HSE06@PBE run on orthorhombic Hf1 O2 (space group Pca2_1), +2% (001) biaxial strain finished: theoretical direct gap Eg,dir = 6.565 eV [measured: unstrained Hf1 O2 (phase not stated): smallest direct gap = 5.9 eV]